DFT results

PET-MAD-S 1.6 (machine-learned potential) gives YBaF5 in P4/mmm a formation energy of -4.40 eV/atom.
DFT-PBEsol gives Cd2Pb3S2Te3 in R3m a formation energy of -0.29 eV/atom.
PET-OMat-S (machine-learned potential) gives WTiCrN3 in P3m1 a formation energy of -0.83 eV/atom.
r2SCAN+SOC gives Ta2W3Nb2 in R-3m a formation energy of -0.04 eV/atom.
PET-OMAD-S (machine-learned potential) predicts that NbTaW4 in Cmmm has a formation energy of -0.06 eV/atom.
DFT-r2SCAN gives Rb2AuCl in R-3m a formation energy of -1.23 eV/atom.
PET-OMat-S+D3(BJ) (machine-learned potential) predicts that ordered InP0.75Sb0.25 in P-43m has a formation energy of -0.11 eV/atom.
DFT-PBEsol predicts that ZnCuZrMg in F-43m has a formation energy of -0.21 eV/atom.
PET-OMAD-S (machine-learned potential) predicts that SnLiY2 in P4/mmm has a formation energy of -0.49 eV/atom.
PET-OMat-S (machine-learned potential) gives SrCaSi4 in I-4m2 a formation energy of -0.36 eV/atom.
TM gives BiY2O2 in I4/mmm a formation energy of -2.80 eV/atom.
PBEsol+SOC predicts that ZnAuTi in P6_3/mmc (remark: doubtful: it includes the strain energy of another functional's geometry) has a formation energy of -0.37 eV/atom.
DFT-HSE06 predicts that GaAlInAs2P in Cm has a formation energy of -0.45 eV/atom.
PET-MAD-S 1.6 (machine-learned potential) gives Pb6SnS7 in R-3m a formation energy of -0.67 eV/atom.
RPA@r2SCAN gives AlGa2N3 in Imm2 a formation energy of -0.95 eV/atom.
DFT-HSE06 predicts that Rb2Na2SeTe in P4mm has a formation energy of -1.15 eV/atom.
DFT-HSE06 gives SnSiO4 in C2221 (remark: doubtful: it includes the strain energy of another functional's geometry) a formation energy of -2.16 eV/atom.
PET-OMAD-S (machine-learned potential) predicts that InMg2NaSe4 in I-42m has a formation energy of -0.97 eV/atom.
r2SCAN-L predicts that AgCuSr2P2 in P-6m2 has a formation energy of -0.84 eV/atom.
rVV10 gives Zr3S4Se2 in P31m a formation energy of -1.57 eV/atom.
GAM gives Sn2TiZrHf4 in I4/mmm a formation energy of -0.26 eV/atom.
DFT-PBEsol gives ordered AlP0.75Sb0.25 in R3m a formation energy of -0.40 eV/atom.
DFT-HSE06 predicts that Sr2Au2Zn3Si3 in C2 has a formation energy of -0.32 eV/atom.
DFT-PBEsol predicts that BiPbZnSb in Cc has a formation energy of 0.14 eV/atom.